First-principles data

Compound	Symmetry	System	Theory	Remark	Result
monoclinic HfO2	-	Ag interstitial, total magnetic moment 1 μB for q = 0 and 0 μB for q = -1	DD-r2SCAN	one charge is never the lowest (negative U); one vibration describes it poorly; such values missed their lab check	S (q = 0, from the q = -1 geometry) 59; effective phonon energy ħΩ in charge state 0, along the 0/-1 configuration coordinate 22 meV; S (q = -1, from the q = 0 geometry) 43; effective phonon energy ħΩ in charge state -1, along the 0/-1 configuration coordinate 20 meV
otherwise H-terminated Ge(110)	-	gain peak (mostly the Ge-H stretch of GeH bonded to three Ge) in the infrared difference spectrum (after less before, reacting groups only, field normal to the surface, 20 cm-1 line width) of the step SiH4(g) → SiH3* + H* (at two bonded surface atoms (bare Ge and bare Ge)), simulation cell of 1.4 nm²	r2SCAN+rVV10	not checked against measurements; this method's intensities are noisy on Si and Ge, and weak ones by twofold or more; the product may have lower forms	increase in infrared intensity per cell (equivalent single line of the same height) 28 km/mol
F solute at the Σ9(114)[1-10] STGB in bcc W	-	1 solute atom per 0.85 nm²	PBEsol	the same calculation in r2SCAN missed its lab check	ΔE_seg for the most stable segregation site, bulk W substitutional reference (negative = attractive) -3.27 eV
rutile TiO2 supercell (16 formula units) containing 1 oxygen vacancy and 1 Be substituting for Ti	-	most stable of the configurations tested, unstressed P1 structure, axes as in ideal rutile with a ≤ b	PBEsol	not checked against measurements; the rutile cell is partly reconstructed; the rutile cell can't hold a distortion that may lower it; the cell is polar, so this may be a frozen ferroelectric's response; undoped rutile TiO2 comes out much too soft; includes local shifts around the defects	ionic polarisation using formal charges 12.9 μC cm⁻²
one Cl atom replacing one O atom in a-InGaZnO4 at a reduced density of 4.75 g/cm³	-	O site coordinated by one Ga (1.88 Å), one Zn (2.01 Å) and two In (2.26, 2.45 Å) in the pristine host	HISS	a learned potential made the glass; not checked against measurements; one site in one model	ΔE for filling V_O with ½Cl2 (q = 0 → +1, EF = E_CBM, negative if favorable) -2.13 eV; ΔE for filling V_O with ½Cl2 (q = +2 → +1, EF = E_CBM, negative if favorable) -2.91 eV
pristine ruthenium (0001) substrate	-	Si atom (in SiH; bonded to H, and to 3 Ru of the surface) of the adsorbed product of the step SiH3(NiPr2) → SiH3* + NiPr2*, adsorption density 0.99 nm⁻²	r2SCAN ΔSCF on r2SCAN+rVV10 geometries	its lab check passed, but had no case like this; the product may have lower forms	Si 2p3/2 binding energy (referenced to the Fermi level, calibrated to one measured line) 99.79 eV
beta-Ga2O3	C2/m	Br on O's site, on the 4i site with 3 Ga neighbours at a mean 1.91 Å	HSE06	a charge may not be stable; the carriers may be the host's own; a further charge may be stable; this method missed its lab check	most positive stable charge state 2 e
perovskite compound BaTiO3	-	(110) film at +2% biaxial strain, space group Cm, pseudocubic axes a ≤ b, single domain at 0 K and fixed strain	r2SCAN+rVV10 with PBEsol's Born charges and ε∞	this method missed its lab check; the cell is polar, so this may be a frozen ferroelectric's response	directionally averaged static relative permittivity εr 34.7; static dielectric constant perpendicular to the film 41.4; a-axis static dielectric constant 37.3; static κ along the b axis 37.5; c-axis static κ 29.2
dried amorphous SiO2, with strained, exposed Si and 1.4 free OH per nm²	-	O atom (bonded to C and Si, and to Si of the surface) of intact adsorbed SiMe3(OEt), coverage 0.69 per nm²	HSE06 ΔSCF on r2SCAN+rVV10 geometries	not checked against measurements; one small patch, and a learned potential made the glass; the surface is metastable, as it has a lower form	core-level O 1s binding-energy shift (relative to O bonded to C and Si in gaseous SiMe3(OEt)) 2.29 eV
h-BN	P63/mmc	interstitial Ni	HSE06	a lower state may be missing; a charge may not be stable; this method missed its lab check	lowest thermodynamically stable charge state -2 e
amorphous gallium-zinc oxide (1:1 Ga:Zn)	-	O atom (bonded to 1 Ga and 2 Zn at 1.85 to 2.04 Å), quenched sample no. 2, free of defects	HSE06 on r2SCAN geometries	such values missed their lab check; a learned potential made the glass	C_Q(¹⁷O) 4.36 MHz
CC(CF3)O/Rh(211) adsorption system	-	-	rev-vdW-DF2	this method missed its lab check	formation energy ΔEf with respect to gaseous CH4, H2O, HF and H2 4.50 eV
phosphosilicate glass (PSG) with P:Si = 1:8 (Si32P4O74 model)	-	reaction P-O + NH3 → P-NH2 + H-O of one molecule with one P-O bond, at a single typical bond 1.55 Å long, where the attacked phosphorus has 4 P–O bonds and the leaving oxygen has 1 O–P and 1 O–Si bonds 147° apart	rev-vdW-DF2 on r2SCAN+rVV10 geometries	not checked against measurements; the glass is a bond-switching model	E(pre-reaction complex) − E(empty glass) − E(free molecule) -0.25 eV
chlorine-passivated Si(100)-2×1 surface with a single Cl on every dimer atom	-	Si atom (in H2ISi; bonded to 2 H and I, and to Cl of the surface) of reacted SiH2I2 (split into ClH2ISi (with Cl from the slab, with no bond to the surface) and I (on Si)), adsorption density 0.85 nm⁻²	PBEsol ΔSCF on r2SCAN+rVV10 geometries	not checked against measurements; other products may be lower	Si 2p3/2 CLS (reference: Si bonded to 2 H and 2 I in SiH2I2 gas) -0.51 eV
amorphous In-Ga oxide (In:Ga = 2:1)	-	In atom (neighbours O at 2.05, 2.12, 2.15 and 2.24 Å; nearest metal Ga at 3.06 Å; 1.89 Å from the defect) with the most spin in its sphere at an O vacancy (charge +1; the missing O was bonded to 4 In; nearest metals In at 1.9 Å, In at 2.1 Å, In at 2.3 Å, In at 2.5 Å and Ga at 3.4 Å)	r²SCAN	not checked against measurements; a learned potential made the glass; it may ionize in a larger cell; this method's Ga and In couplings were 30 to 70% too small in two measured radicals; the isotropic part lacks core polarization; this form is never the stable one in HSE06	Fermi contact term for ¹¹⁵In 1480 MHz; principal hyperfine parameter Aii of ¹¹⁵In (smallest in magnitude) 1447 MHz; principal ¹¹⁵In hyperfine coupling constant of intermediate magnitude 1448 MHz; principal ¹¹⁵In hyperfine coupling constant of greatest magnitude 1544 MHz
interstitial H in amorphous In-Ga-O with an In/Ga atomic ratio of 1/1	-	charge -1, with H bonded to In at 1.78 Å, Ga at 2.05 Å, In at 2.30 Å, and 2.34 Å from the nearest O	r²SCAN	a learned potential made the glass; this method's wavenumbers just missed their lab check	highest harmonic wavenumber of H 1654 cm^-1; Bader charge of H -0.45 e
As-doped 3C-SiC (F-43m, 4.5×10²⁰ cm⁻³, 0.926% of C sites substituted)	-	periodic dopants in charge state q = 0, undoped lattice parameters from r2SCAN, w/o SOC	LAK on r2SCAN geometries	the same calculation in HSE06 missed its lab check	calculated ΔEg on doping (host-like band edges) -0.066 eV
monoclinic (P21/c) ZrO2	-	clamped to the polar phase's (101) plane at +1% biaxial strain, in its own lowest orientation	r2SCAN+rVV10	not checked against measurements	average low-frequency dielectric constant at constant strain 23.5; static permittivity normal to the film (at fixed strain, with its long axis in the film's plane and its twofold axis at about 45° to the film's normal) 23.3; direction-averaged optical permittivity 5.06; lowest principal clamped static permittivity ε^S 20.2; middle eigenvalue of the static dielectric tensor at fixed strain 23.2; maximum principal static dielectric constant, strain-clamped 26.9
dissociation of adsorbed Mo(NH3)Cl2 into adsorbed Mo(NH2)Cl2 and H on Mo/N-terminated β-Mo2N(001)	-	-	harmonic transition-state theory on r2SCAN+rVV10//rev-vdW-DF2	the same calculation in rev-vdW-DF2 missed its lab check on barriers; a much lower path may exist	base-10 logarithm of the forward reaction rate constant in s⁻¹ at 200 °C -0.4; base-10 logarithm of the forward reaction rate constant in s⁻¹ at 300 °C 1.9; base-10 logarithm of the forward reaction rate constant in s⁻¹ at 400 °C 3.4; log10 of the backward rate constant in site⁻¹ s⁻¹ at 300 °C and unit coverages -2.4
amorphous oxide with a metal composition of In:Ga:Zn = 4:1:1	-	In atom (with a share of the trapped electrons; neighbours O at 2.07, 2.10, 2.30 and 2.43 Å; nearest metal Ga at 2.80 Å; 1.67 Å from the defect) at an O vacancy (charge 0; the missing O was bonded to 1 In, 1 Ga and 2 Zn; nearest metals Ga at 1.6 Å, In at 1.7 Å, Zn at 2.4 Å, Zn at 2.5 Å and Zn at 3.5 Å)	r²SCAN	a learned potential made the glass	s-electron gain inside the atomic sphere vs. the same atom with no defect 0.10
an adatom of Al on free-standing monolayer 2H-MoS2	-	-	rev-vdW-DF2	-	thermodynamically stable charge state with the Fermi level at mid-gap 1 e
gaseous HfH(vinyl)3	-	name: hydridotrivinylhafnium	ωB97M-V//ωB97X-D3(BJ)	-	C 2p AO contribution to the ionized MO (vertical ionization) 55 %; Hf 5d AO contribution to the ionized MO (vertical ionization) 23 %; H 1s AO contribution to the ionized MO (vertical ionization) 12 %; C 2s AO contribution to the ionized MO (vertical ionization) 6 %; r.m.s. radius of the orbital that loses an electron on vertical ionisation 2.1 Å
clean (111) surface of copper	-	reaction HfCp(NMe2)3 → C11H22HfN3* + H* (by C-H scission; HfCp(NMe2)3 = (cyclopentadienyl)tris(dimethylamido)hafnium), supercell area of 0.88 nm²	optB88-vdW//r2SCAN+rVV10	not checked against measurements	E(adsorbed products) − E(separated reactants) -0.70 eV
Ag(111)-supported Au3 cluster	-	lowest total energy among the structures sampled, no cluster-surface reaction	PBEsol	the same calculation in r2SCAN+rVV10 missed its lab check	cluster binding energy per atom vs. separated adatoms on the surface (positive = bound) 0.19 eV; ΔE for detaching one adatom to infinite separation on the surface 0.39 eV; energy per atom relative to the bulk metal 0.56 eV; E_bind per atom, free-atom reference (positive = stable) 3.17 eV
an isolated pair of neutral Cu and Rb atoms	-	lowest electronic state found	scalar-relativistic r2SCAN	-	energy of the highest occupied orbital at an internuclear distance of 0.6 Å -2.87 eV; energy of the highest occupied orbital at an internuclear distance of 0.7 Å -3.09 eV; energy of the highest occupied orbital at an internuclear distance of 0.8 Å -3.27 eV; energy of the highest occupied orbital at an internuclear distance of 0.9 Å -3.43 eV; energy of the highest occupied orbital at an internuclear distance of 1 Å -3.46 eV; energy of the highest occupied orbital at an internuclear distance of 1.1 Å -3.43 eV
gaseous ZnMe(OEt)	-	name: ethoxo(methyl)zinc	ωB97X-D3(BJ)	-	centre-to-ligand Zn–C distance 1.925 Å; Zn–O distance 1.779 Å; ∠C–Zn–O 176 °
amorphous In-Zn oxide (In:Zn = 1:1)	-	O atom (bonded to 3 In and 1 Zn; 2.71 Å from the defect) at interstitial H (charge -1; as H on metal; nearest metals In at 1.7 Å, In at 1.9 Å, In at 2.7 Å, In at 2.8 Å and In at 3.4 Å)	r²SCAN	such values missed their lab check; a learned potential made the glass; usually not the lowest form at this charge	C_Q(¹⁷O) 1.49 MHz; EFG tensor asymmetry 0.66
SiHCl3 adsorbed on the Ni/Si termination of NiSi(111)	-	-	detailed balance with unit sticking on optB88-vdW//rev-vdW-DF2	the same calculation in rev-vdW-DF2 missed its lab check on binding energies	log10 k_des (s⁻¹) at 200 °C 11.2; log10 k_des (s⁻¹) at 300 °C 11.9; log10 k_des (s⁻¹) at 400 °C 12.4
gaseous ReOCl2⁻	-	singlet, anion of: dichlorooxorhenium	PBE0-D3(BJ)//ωB97X-D3(BJ)	-	S–T gap E_triplet − E_singlet (without ZPVE) 0.15 eV
amorphous oxide with a metal composition of In:Ga:Zn = 4:2:3	-	H atom (neighbours Ga at 1.72 Å (which has 3 O), In at 2.09 Å (4 O), In at 2.18 Å (5 O); nearest O at 2.45 and 2.48 Å; H at 2.08 Å) at an O vacancy holding two H (charge 0; as two H on metals; the missing O was bonded to 2 In and 2 Ga; nearest metals Ga at 1.7 Å, Ga at 2.2 Å, In at 2.4 Å, In at 2.4 Å and Zn at 3.6 Å)	r²SCAN	such values missed their lab check, which had only other elements; a learned potential made the glass	C_Q(²H) 0.051 MHz; EFG tensor asymmetry 0.45
cubic Y2O3	-	Y vacancy, charge +2, spin 3/2, on the Y site with 6 O at a mean 2.28 Å, about C2 symmetry, nucleus: Y with 6 O at 2.20 to 2.40 Å, 2.4 Å from the atom with the most spin, mean of 2 alike	HSE06	the state is in doubt; the ground state is unsure; the isotropic part lacks core polarization	⁸⁹Y principal hyperfine coupling constant (smallest in magnitude) 0.76 MHz; ⁸⁹Y principal hyperfine coupling constant (intermediate in magnitude) 1.38 MHz; ⁸⁹Y hyperfine A-tensor eigenvalue of largest magnitude 1.42 MHz
the gas-phase reaction SbCl2(NCO) → SbCl2 + NCO	-	-	a collision-limit estimate on ωB97M-V//PBE0-D3(BJ)	not checked against measurements	log10 of an upper bound on the high-pressure rate constant in s⁻¹ at 200 °C -17.3; log10 of an upper bound on the high-pressure rate constant in s⁻¹ at 300 °C -11.1; log10 of an upper bound on the high-pressure rate constant in s⁻¹ at 400 °C -6.8